r2SCAN run on ZnCdSeTe in No. 25, (001) biaxial strain, ε = +3% finished: energy relative to the unstrained cell = 7.897 meV/atom, mean in-plane stress, positive in tension = 1.523 GPa
rigid-ion Morse (force field) run on Zr2SiGeO8 in No. 119, (110) biaxial strain, ε = -1% finished: energy relative to the unstrained cell = 2.396 meV/atom, mean in-plane stress, positive in tension = -3.430 GPa
PBEsol run on stannite SnZnCu2S4, -1.5% uniaxial deformation along [100] finished: energy relative to the unstrained cell = 0.666 meV/atom, uniaxial stress, positive in tension = -0.731 GPa
PET-OMAD-S+D3(BJ) (machine-learned potential) run on Sr3Al2O6 in I4/mmm, +1.6% biaxial strain in the (001) plane finished: energy relative to the unstrained cell = 6.235 meV/atom, mean in-plane stress, positive in tension = 4.835 GPa
optB86b-vdW run on SnGeO4 in No. 119, ε_biax = -2.4% in the (001) plane, all other strains zero finished: energy relative to the unstrained cell = 19.01 meV/atom, mean in-plane stress, positive in tension = -10.49 GPa
PET-OMAD-S (machine-learned potential) run on Nb4Mo in I4/m, +1% biaxial strain in the (001) plane, other dimensions held finished: energy relative to the unstrained cell = 3.926 meV/atom, mean in-plane stress, positive in tension = 3.615 GPa
MACE-MPA-0 (machine-learned potential) run on ZnHg3Se4 in No. 160, (11-20) biaxial strain, ε = +2% finished: energy relative to the unstrained cell = 5.253 meV/atom, mean in-plane stress, positive in tension = 1.449 GPa
CHGNet 0.3.0 (machine-learned potential) run on HgW8 in No. 139, +1.2% uniaxial deformation along [001] finished: energy relative to the unstrained cell = 0.863 meV/atom, uniaxial stress, positive in tension = 1.293 GPa
LDA run on BaCa3Ge8 in R32, -4.5% uniaxial strain along [0001], other dimensions held finished: energy relative to the unstrained cell = 16.43 meV/atom, uniaxial stress, positive in tension = -5.130 GPa
PBEsol run on MoZnO4 in No. 14, ε_biax = -1.5% in the (001) plane, all other strains zero finished: energy relative to the unstrained cell = 1.025 meV/atom, mean in-plane stress, positive in tension = -0.330 GPa
PET-MAD-S 1.6 (machine-learned potential) run on YScAl2N4 in P2/m, +1.2% biaxial strain in the (001) plane finished: energy relative to the unstrained cell = 4.906 meV/atom, mean in-plane stress, positive in tension = 5.974 GPa
PBEsol run on Cd3LiRbO4 in No. 8, +0.5% uniaxial deformation along [010] finished: energy relative to the unstrained cell = 0.083 meV/atom, uniaxial stress, positive in tension = 0.350 GPa
PBEsol run on NbAlO4 in No. 65, (100) biaxial strain, ε = -1% finished: energy relative to the unstrained cell = 4.066 meV/atom, mean in-plane stress, positive in tension = -6.260 GPa
LDA run on In2Ga2PAs3 in P3m1, +3.6% uniaxial strain along [0001] finished: energy relative to the unstrained cell = 11.86 meV/atom, uniaxial stress, positive in tension = 4.462 GPa
PBEsol run on Ba2Ag5LaSe5S in Cm, -1% biaxial strain in the (010) plane finished: energy relative to the unstrained cell = 1.393 meV/atom, mean in-plane stress, positive in tension = -0.903 GPa
PBEsol+D3(BJ) run on GeSiC2 in P-4m2, +2.4% biaxial strain in the (001) plane finished: energy relative to the unstrained cell = 14.91 meV/atom, mean in-plane stress, positive in tension = 8.835 GPa
PBEsol run on Al2PBi in No. 122, -1.5% uniaxial deformation along [001] finished: energy relative to the unstrained cell = 0.979 meV/atom, uniaxial stress, positive in tension = -0.803 GPa
PBEsol run on GaAuSe2 in No. 84, (110) biaxial strain, ε = +2% finished: energy relative to the unstrained cell = 2.352 meV/atom, mean in-plane stress, positive in tension = 0.634 GPa
SevenNet-l3i5 (machine-learned potential) run on PtZr6Sb2 in No. 189, (11-20) biaxial strain, ε = +2.4% finished: energy relative to the unstrained cell = 8.397 meV/atom, mean in-plane stress, positive in tension = 2.452 GPa
LDA run on Zn4SSe3 in No. 121, +2% uniaxial deformation along [001] finished: energy relative to the unstrained cell = 1.442 meV/atom, uniaxial stress, positive in tension = 1.105 GPa
rigid-ion Morse (force field) run on gahnite (Al2ZnO4), -2.25% uniaxial deformation along [111] finished: energy relative to the unstrained cell = 4.772 meV/atom, uniaxial stress, positive in tension = -7.176 GPa
r2SCAN run on zinc blende BeTe, [110], [001] shear strain component = +3.38% finished: energy relative to the unstrained cell = 4.212 meV/atom, shear stress = 1.760 GPa
LDA run on PtBa3O4 in No. 139, (001) biaxial strain, ε = -0.5% finished: energy relative to the unstrained cell = 0.985 meV/atom, mean in-plane stress, positive in tension = -1.838 GPa
LDA run on RhNaCs2F6 in No. 225, ε_biax = +4.5% in the (001) plane, all other strains zero finished: energy relative to the unstrained cell = 19.59 meV/atom, mean in-plane stress, positive in tension = 3.993 GPa
MACE-MPA-0+D3(BJ) (machine-learned potential) run on CuAlS2 in P63/mmc, -1.2% uniaxial strain along [11-20] finished: energy relative to the unstrained cell = 0.768 meV/atom, uniaxial stress, positive in tension = -1.156 GPa
PBEsol run on Al2GaN3 in No. 44, +1.5% strain along [001], no Poisson relaxation finished: energy relative to the unstrained cell = 2.048 meV/atom, uniaxial stress, positive in tension = 4.176 GPa
WC run on zinc blende SiGe, +2.25% uniaxial deformation along [110] finished: energy relative to the unstrained cell = 4.646 meV/atom, uniaxial stress, positive in tension = 3.051 GPa
r2SCAN run on FrRbAg2Te2 in P-3m1, +1.12% shear strain between [11-20] and [1-100] finished: energy relative to the unstrained cell = 0.248 meV/atom, shear stress = 0.194 GPa
PBEsol run on SnCaNa2STe3 in No. 8, ε_biax = +3% in the (100) plane, all other strains zero finished: energy relative to the unstrained cell = 7.262 meV/atom, mean in-plane stress, positive in tension = 1.082 GPa
SevenNet-l3i5+D3(BJ) (machine-learned potential) run on Ta2Sr2O7 in No. 63, [100], [001] shear strain component = +3.38% finished: energy relative to the unstrained cell = 4.625 meV/atom, shear stress = 3.097 GPa
PBEsol run on Ga3NAs2 in No. 119, ε_biax = +1.5% in the (001) plane, all other strains zero finished: energy relative to the unstrained cell = 5.181 meV/atom, mean in-plane stress, positive in tension = 2.956 GPa
PBEsol run on Bi2O2S in No. 58, +1% strain along [001], no Poisson relaxation finished: energy relative to the unstrained cell = 0.845 meV/atom, uniaxial stress, positive in tension = 1.537 GPa